compound	case	functional	remark	result
isolated graphene monolayer	one impact of a neutral 15 eV Ar atom, incidence along the surface normal, impact parameters of 1.10 Å and 1.11 Å with respect to two first-layer C atoms, surface temperature 0 K, depth counted downward from the top host atom	r2SCAN molecular dynamics	one trajectory, not a mean	total kinetic energy of the slab atoms after 86.9 fs 7.00 eV; total kinetic energy of the slab atoms after 128.4 fs 6.58 eV
bare W(110)	one impact of a neutral 25 eV Ne atom, incident along the normal, aimed at a point 0.1 Å from the highest W atom, on a line that passes 0.10 Å from W at the top and 1.48 Å from W 2.1 Å below the top, slab at 0 K, depths below the host's highest atom, negative above it	r2SCAN molecular dynamics	one trajectory, not a mean	total kinetic energy of the slab atoms after 0.8 fs 0.00 eV; total kinetic energy of the slab atoms after 5 fs 0.00 eV; total kinetic energy of the slab atoms after 9.3 fs 0.00 eV; total kinetic energy of the slab atoms after 13.5 fs 0.00 eV; total kinetic energy of the slab atoms after 19.1 fs 2.33 eV; total kinetic energy of the slab atoms after 21.7 fs 6.04 eV
clean TiN(100) surface	one impact of a neutral 50 eV Ar atom, along the normal, targeting a point 0.1 Å from the highest Ti, on a line 0.10 Å from Ti 0.2 Å under the top and 0.10 Å from N 2.2 Å under the top, slab at 0 K, depths under the host's highest atom (negative = above)	r2SCAN molecular dynamics	one trajectory, not a mean	total kinetic energy of the slab atoms after 30.2 fs 31.37 eV; total kinetic energy of the slab atoms after 46.9 fs 23.78 eV; total kinetic energy of the slab atoms after 61.9 fs 13.98 eV; total kinetic energy of the slab atoms after 75.8 fs 12.49 eV; total kinetic energy of the slab atoms after 90.8 fs 10.93 eV; total kinetic energy of the slab atoms after 106.1 fs 12.71 eV
GaN(0001) with an Cl to top-Ga ratio of 3:4	one impact of a neutral 15 eV Ar atom, θ = 0°, aim point 0.1 Å from the topmost Ga atom, impact parameters 1.78 Å to Cl at 1.8 Å above the top and 1.85 Å to Cl at 1.8 Å above the top, T = 0 K, depth positive below the host's topmost atom and negative above	r2SCAN molecular dynamics	one trajectory, not a mean	total kinetic energy of the slab atoms after 46.9 fs 4.27 eV; total kinetic energy of the slab atoms after 63.7 fs 6.79 eV; total kinetic energy of the slab atoms after 142.3 fs 5.09 eV; total kinetic energy of the slab atoms after 206.8 fs 5.90 eV; total kinetic energy of the slab atoms after 293.8 fs 4.15 eV; total kinetic energy of the slab atoms after 344.4 fs 5.63 eV
single layer of WSe2	one impact of a neutral 25 eV H atom, θ = 0°, impact point 0.1 Å from the topmost W, trajectory 1.84 Å and 1.87 Å from two uppermost Se atoms, T = 0 K, depth measured downward from the host's top atom, negative above it	r2SCAN molecular dynamics	one trajectory, not a mean	total kinetic energy of the slab atoms after 0.1 fs 0.00 eV; total kinetic energy of the slab atoms after 1 fs 0.00 eV; total kinetic energy of the slab atoms after 1.9 fs 0.00 eV; total kinetic energy of the slab atoms after 2.9 fs 0.00 eV; total kinetic energy of the slab atoms after 3.8 fs 0.00 eV; total kinetic energy of the slab atoms after 4.7 fs 0.00 eV